First-principles data

r2SCAN+rVV10 gives RbInAl2I8 (P-3) an average volume of rubidium atoms by Bader partitioning of 35.5 Å^3, an average volume of indium atoms by Bader partitioning of 32.6 Å^3, an average volume of aluminum atoms by Bader partitioning of 6.8 Å^3 and an average volume of iodine atoms by Bader partitioning of 54.5 Å^3.

r2SCAN gives MgRuB₂ (No. 62) a smallest boron–boron separation d_min of 1.74 angstrom, a minimum ruthenium–boron bond distance d_min of 2.12 angstrom and a minimum magnesium–boron bond distance d_min of 2.45 angstrom.

r2SCAN gives Ba7Ca2 (P-62m) a 5p-projected electron count per Ba site in the occupied bands of 6.0 and an occupied Ba 5p band centre relative to EF of -14.69 eV.

r2SCAN+rVV10 shifted to the HSE06 gap predicts that C4H14F4N2Si (P21/c) has a long-wavelength limit of the optical refractive index n∞ of 1.49, an electronic contribution to the dielectric constant of 2.22, a 589 nm refractive index of 1.50, a birefringence in the long-wavelength limit of 0.010, a birefringence Δn at 589 nm of 0.010 and a νd of 93.

r2SCAN predicts that Lu2GeO5 (C2/c) has an electric field gradient Vzz at Ge of 4.17 ×10²¹ V/m², a η of the EFG at Ge of 0.61, a size of the Ge NMR quadrupolar coupling CQ of 19.8 MHz and a highest NQR transition frequency for Ge of 3.19 MHz.

r2SCAN+rVV10 shifted to the HSE06 gap gives C₉H₆Cl₄N₄O₂ (No. 2) a calculated offset of the absorption onset above the band gap of 0.09 eV, an energy at which direct absorption first reaches 10 per micrometre of 2.00 eV, an α_direct at λ = 589 nm of 16 per μm and an ideal solar cell efficiency η (thickness L = 0.5 μm, direct absorption) of 10.6 %.

HSE06 gives KMnThS₃ (No. 63) a calculated energy gap for one spin direction of 2.97 eV.

r2SCAN predicts that Ba9La3Mg5Nb7O36 (Pmm2) has an energy above the hull (EAH) of 30 meV per atom, a cohesive energy of the solid of 6.34 eV atom⁻¹ and a density of 6.16 g/cc.

r2SCAN+rVV10 shifted to the HSE06 gap predicts that MnN₂Br₂ (No. 12) has an energy at which direct absorption first reaches 1 per micrometre of 4.72 eV, a calculated offset of the absorption onset above the band gap of 0.05 eV, an energy at which direct absorption first reaches 10 per micrometre of 5.15 eV, an α_direct at λ = 589 nm of 0.00 per μm and an ideal solar cell efficiency η (thickness L = 0.5 μm, direct absorption) of 0.0 %.

r2SCAN+U predicts that Cu3Ni2RhO6 (C2/m) has a minimum copper–oxygen bond distance d_min of 1.80 angstrom, a minimum rhodium–oxygen bond distance d_min of 2.00 angstrom and a minimum nickel–oxygen bond distance d_min of 2.03 angstrom.

GW (G₀W₀@r2SCAN) predicts that ordered Sn₀.₂₅Ge₀.₂₅Si₀.₅ (No. 122) has a calculated VBM–CBM gap of 1.1 eV.

r2SCAN+rVV10 predicts that Ba2LaSnS5 (Cmc21) has a mean Bader charge on barium atoms of 1.50 e, a mean Bader charge on lanthanum atoms of 1.90 e, a mean Bader charge on tin atoms of 1.25 e and a mean Bader charge on sulfur atoms of -1.23 e.

r2SCAN gives BaRhPt (No. 74) a CIELAB lightness of 78, an a* coordinate in CIELAB color space of 1, a color parameter b* of 9 and a colour coordinate C* (CIELAB) of 9.

r2SCAN shifted to the HSE06 gap predicts that Nd₂H₂SeS (No. 164) (remark: 4f levels left out) has an energy at which direct absorption first reaches 1 per micrometre of 2.76 eV, a calculated offset of the absorption onset above the band gap of 0.00 eV, an energy at which direct absorption first reaches 10 per micrometre of 3.61 eV, an α_direct at λ = 589 nm of 0.00 per μm and an ideal solar cell efficiency η (thickness L = 0.5 μm, direct absorption) of 7.5 %.

r2SCAN predicts that TaPt₈Ga₂ (No. 12) has an average volume of tantalum atoms by Bader partitioning of 11.6 Å^3, an average volume of platinum atoms by Bader partitioning of 17.1 Å^3 and an average volume of gallium atoms by Bader partitioning of 10.2 Å^3.

r2SCAN+rVV10 predicts that LiBe₂AlTe₄ (No. 121) has a 3p-projected electron count per Al site in the occupied bands of 1.8, a 5s-projected electron count per Te site in the occupied bands of 1.6, a DOS-weighted average of E − E_VBM over occupied Te 5s states of -10.82 eV, a 5p-projected electron count per Te site in the occupied bands of 4.4 and a DOS-weighted average of E − E_VBM over occupied Te 5p states of -2.26 eV.

r2SCAN gives Mg₄In₂Bi (No. 63) a size of the Bi NMR quadrupolar coupling CQ of 488 MHz and a highest NQR transition frequency for Bi of 81.3 MHz.

r2SCAN predicts that MgIn₁₅Sn₄ (No. 123) has an imaginary part of the interband dielectric function at 0.5 eV of 199, an imaginary part of the interband dielectric function at 0.75 eV of 93, an imaginary part of the interband dielectric function at 1 eV of 68, an imaginary part of the interband dielectric function at 1.25 eV of 49, an imaginary part of the interband dielectric function at 1.5 eV of 33 and an imaginary part of the interband dielectric function at 2 eV of 18.

r2SCAN gives Sr4Pd2In3 (C2/m) a 46 component of the elastic stiffness tensor in Voigt notation of -6.4 GPa.

r2SCAN+rVV10 predicts that C13H9N5O2 (P-1) has a 2p-projected electron count per N site in the occupied bands of 2.9 and a DOS-weighted average of E − E_VBM over occupied N 2p states of -4.76 eV.

HSE06 gives Ag₂HgGeTe₃S (No. 8) a calculated Eg^dir of 0.75 eV, a calculated E_gap with SO coupling of 0.60 eV and a calculated smallest direct gap including spin–orbit coupling (SOC) of 0.60 eV.

r2SCAN+U gives La2CoFeO6 (Fm-3m) an energy above the hull (EAH) of 31 meV per atom and a density of 7.12 g/cc.

r2SCAN+rVV10 gives ThSb (Fm-3m) a CIELAB lightness of 62, an a* coordinate in CIELAB color space of -2, a color parameter b* of -11 and a colour coordinate C* (CIELAB) of 11.

r2SCAN gives Y₄RuCd (No. 216) a mean Bader charge on yttrium atoms of 1.10 e, a mean Bader charge on ruthenium atoms of -2.83 e and a mean Bader charge on cadmium atoms of -1.50 e.

r2SCAN gives barium superoxide (No. 15) a N(EF) of 0.40 per eV per atom.

r2SCAN with spin–orbit coupling predicts that Cu3SnP7 (P21/m) has a valence-band spin-splitting energy of 0.00 meV, a coefficient α of the SOC-induced valence-band spin splitting of 0.00 eV Å, a magnitude of the conduction-band spin splitting of 0.00 meV and a linear spin-splitting coefficient of the conduction band of 0.00 eV Å.

r2SCAN with spin–orbit coupling gives CaNb₂O(P₄O₁₃)(P₂O₇) (No. 12) a r²SCAN energy gap with spin-orbit interaction of 2.98 eV.

r2SCAN predicts that sodium europium double molybdate (No. 82) has a mean Bader charge on sodium atoms of 0.90 e, a mean Bader charge on europium atoms of 2.22 e, a mean Bader charge on molybdenum atoms of 2.76 e and a mean Bader charge on oxygen atoms of -1.08 e.

r2SCAN predicts that Sr₂Ni₃PtSb₄ (No. 115) has a mean Bader charge on strontium atoms of 1.40 e, a mean Bader charge on nickel atoms of -0.33 e, a mean Bader charge on platinum atoms of -1.04 e and a mean Bader charge on antimony atoms of -0.20 e.

r2SCAN gives La2RuZn (P21/m) a V/N of 25 Å³ per atom.

r2SCAN+rVV10 predicts that TlCu2PdCl8 (P-1) has a minimum copper–chlorine bond distance d_min of 2.20 angstrom, a minimum palladium–chlorine bond distance d_min of 2.32 angstrom and a minimum thallium–chlorine bond distance d_min of 2.61 angstrom.

r2SCAN predicts that FrPd₂O₃ (No. 166) has a V/N of 19 Å³ per atom.